Simulation summary

Mo (molybdenum) (No. 229), (3 3 -2) surface, stepped surface with (110) terraces, unreconstructed / LDA on rescaled PBEsol geometries (remark: not checked against measurements) / E_surf: 3.47 J/m^2
interstitial Mo in amorphous Ta2O5, charge +1, Fermi level at the gap centre, ⟨lowest-energy site⟩ averaged over the simulation cells / r2SCAN (remark: not checked against measurements; a learned potential made the glass) / solution energy relative to bulk Mo: 1.09 eV / solution energy relative to an isolated Mo atom: -4.53 eV
HfO2 + 6.25 at.% Sc (cation basis), orthorhombic Pbca, antipolar, with 1.56% of O sites empty to balance the dopant charge, polar-phase (001) in-plane lattice, ε_∥ = -3%, this phase in its lowest-energy epitaxial orientation, single quasirandom Hf30Sc2O63 supercell / HSE06 on r2SCAN+rVV10 geometries (remark: not checked against measurements) / highest occupied energy level vs. that of the ferroelectric Pca2_1 film, aligned on the anions: -0.25 eV / lowest unoccupied level relative to that of the polar Pca21 film, aligned at the anions: -0.09 eV
step in which adsorbed CH3C(O)CHCHCHCH and adsorbed O react to give adsorbed CH3C(O)CHCHCHC and adsorbed OH on Ru(0001) / optB88-vdW//rev-vdW-DF2 (remark: the same calculation in rev-vdW-DF2 missed its lab check; close to its periodic image, so may depend on the cell's size) / E_a relative to separately adsorbed reactants: 1.46 eV
I in place of one Al atom in the top plane of the Al-terminated Al3Ti(110) surface, I relaxes off the site / BEEF-vdW on rescaled rev-vdW-DF2 geometries (remark: the same calculation in rev-vdW-DF2 missed its lab check on pure metals) / I_Al defect formation energy with chemical potentials fixed by gas-phase HI minus ½ H2 for I and the elemental solid for Al: -0.54 eV / E_segr from a like site at 5.4 Å depth to this site (negative if exothermic): -2.72 eV
bare germanium (001) wafer surface, 2×1 reconstructed, reaction SiH3CH3(g) → SiH2CH3* + H* (dissociative adsorption) at the two atoms of one dimer (bare Ge and bare Ge), surface supercell of 2.56 nm² / transition-state theory on r2SCAN+rVV10 (remark: this method missed its lab check on barriers) / base-10 logarithm of the per-site rate (s⁻¹, per free site) of barrier crossing from the gas at 1 Torr and 300 °C: 0.8 / base-10 logarithm of the per-site rate (s⁻¹, per free site) of barrier crossing from the gas at 1 Torr and 400 °C: 1.0 / base-10 logarithm of the per-site rate (s⁻¹, per free site) of barrier crossing from the gas at 1 Torr and 500 °C: 1.2 / log k (base 10, s⁻¹) referenced to the adsorbed state, T = 300 °C: 7.3 / log k (base 10, s⁻¹) referenced to the adsorbed state, T = 400 °C: 8.0 / log k (base 10, s⁻¹) referenced to the adsorbed state, T = 500 °C: 8.6
oxidation by aqueous HO2⁻ of the Si–H bond in silicon modeled as a Si(SiH3)F2–H cluster, 3 more waters included explicitly, 1 mol dm⁻³ etchant, oxidation proceeds stepwise / PBE0-D3(BJ)/SMD//B3LYP-D4 (remark: this method missed its lab check) / ΔG of the reactant complex vs. separated reactants (25 °C): 23.7 kJ/mol / Gibbs free energy change for forming the intermediate adduct from the separated reactants at 25 °C: -46.6 kJ/mol / ΔG(TS2) vs. separated reactants (O–H formation, Si–H and O–O scission, H transfer, 25 °C): 4.4 kJ/mol / product-complex free energy at 25 °C, referenced to the free reactants: -489.3 kJ/mol
ZrO2 + 18.8 at.% Fe (cation basis), orthorhombic Pbca, antipolar, with 4.69% of O sites empty to balance the dopant charge, relaxed lattice parameters and positions (zero stress), one Zr26Fe6O61 SQS, no configurational averaging / r2SCAN (remark: not checked against measurements) / computed band gap (counting any defect levels): 1.49 eV